Calculated properties

Pb3S2Se (I4/mmm)
functional: GGA-PBEsol
remark: without LO-TO splitting
highest Γ-point phonon frequency: 185 cm⁻¹

tetragonal thorium nitride bromide (P4/nmm, #129)
functional: r²SCAN
highest zone-center phonon frequency of the computed cell: 672.3 cm⁻¹

rhombohedral MgLaPtAu (R3m, #160)
functional: HSE12s
theoretical energy gap: 0.00 eV

CsKBr2 (Fm-3m)
functional: LDA
K0: 22 GPa